Simulation summary

* Ag(001) on NiGe(011) (MnP structure): r²SCAN+rVV10 work of separation 1.94 J/m², work of adhesion (at most twice the metal's surface energy) 1.94 J/m², contact angle 60 degrees, spacing 1.64 Å
* Cu(110)/1L-ZrS3 junction: r²SCAN+rVV10 with HSE06 band edges (remark: the sheet didn't stay whole; this method failed a lab check: a barrier's change between two contacts, against spectra) electron barrier 0.515 eV, hole barrier 1.509 eV
* Sb(0001) deposited on calcite-type CaCO3(10−14): r²SCAN+rVV10 (remark: this method failed a lab check: a work of adhesion's change between two substrates) work of separation 0.27 J/m², work of adhesion (at most twice the metal's surface energy) 0.27 J/m²
* a-SiO2/largely crystalline HfO2 with a mixed GaO_x–NbO_x layer (50% Ga, 50% Nb): r²SCAN with HSE06's opening (remark: a learned potential made the glass) theoretical slab gap 4.368 eV